| Formula | Symmetry | System | Functional | Remark | Result |
|---|---|---|---|---|---|
| orthorhombic TiNiSi | Pnma | u: 1.0, j: 0.2, double counting: fixed, bands: r2scan, kelvin: 600 | r²SCAN+DMFT at 600 K with U = 1 eV, J = 0.2 eV and a fixed double counting, paramagnetic | - | E_g (DMFT, paramagnetic) 0.0 eV; DMFT quasiparticle mass enhancement m*/m_b 1.02; γ per formula unit (DMFT) 0.6 mJ/(mol K²); max. long-lived local moment m_z (DMFT, PM phase) 0.02 μB; largest instantaneous local magnetic moment along one axis from DMFT 1.49 μB |
| Zr2CO2 | C2/m | - | r²SCAN+rVV10 | - | calculated density 5.95 g cm⁻³; energy above the convex hull of competing phases 206 meV/atom; cohesive energy of the solid 7.56 eV/atom |
| Ag2BeF6 | P2/c | - | HSE06 | - | calculated electronic band gap 3.08 eV |
| LiPbNdIrO6 | P21 | - | r2SCAN | 4f moments left out | largest atom-resolved magnetic moment 1.01 μB; magnetic polarization J 0.00 T; energy advantage of parallel spin alignment over the best alternative arrangement -54 meV per magnetic atom |
| diiridium trioxide | Imma | - | r2SCAN | - | E_form -0.46 eV/atom |
| C26H26O2N10S14(001) surface | P-1 | - | r²SCAN+rVV10 | - | surface energy 0.15 J m⁻² |
| NiSbAs | Pbca | - | r2SCAN | - | modulus of elasticity in shear 62 GPa; elastic modulus (E) 156 GPa |
| BaNiC | P3 | - | r2SCAN | - | atomic volume 23.5 Å³/atom |
| HfTi2N4 | C2/c | - | r2SCAN | - | calculated density 6.83 g cm⁻³; cohesive energy of the solid 6.69 eV/atom |
| RbAgPdSe2 | P21/m | - | HSE06 | - | calculated E_g^dir 1.60 eV |
| Ti2CuSn | Pmmn | - | r2SCAN | - | calculated density 6.92 g cm⁻³; energy above the convex hull of competing phases 58 meV/atom; cohesive energy of the solid 4.39 eV/atom; density of states at the Fermi level 0.47 per eV per atom |
| Al6ON3 | P3m1 | - | r2SCAN | - | atomic volume 11.8 Å³/atom |